| Compound | Space group | Case | Method | Remark | Result |
|---|---|---|---|---|---|
| Au1 Ir3 | I4/mmm | - | MACE-MPA-0 (machine-learned potential) | - | cell volume per atom 14.9 Å³ per atom |
| C4 Mo1 Si2 Ta1 | P3m1 | under an applied pressure of 6 GPa | r2SCAN | - | cell volume per atom 11.5 Å³ per atom |
| As5 P1 | - | 2D sheet | PBEsol | doubtful: the gap is so narrow that the bands may be inverted | CBM effective mass 0.20 m_e |
| Au12 Mn3 Sc1 | P4/mmm | at the lattice parameters of ScMn₃Pd₁₂ | PBEsol | - | magnetic moment per atom 0.80 μ_B/atom |